First-principles data

1. hydroxylated α-quartz SiO₂(0001) (9.7 geminal silanols/nm²), etch step (*O)SiF3 + HF(g) + MeOH(g) → *OH + CH3OH(g) + SiF4(g) (HF breaking the last Si-O back bond, with MeOH as the proton's relay; once the site has reacted with 1 HF), 1.44 nm² surface cell: r2SCAN+rVV10 position of the slab's highest filled level prior to reaction, with the vacuum level set to zero -8.18 eV, pre-reaction lowest unoccupied energy level of the slab with respect to vacuum -1.93 eV, vacuum-aligned highest occupied level of the product slab, free of gaseous products -8.12 eV, bottom of the slab's unoccupied states relative to vacuum at the end of the step, with any evolved gas removed -1.89 eV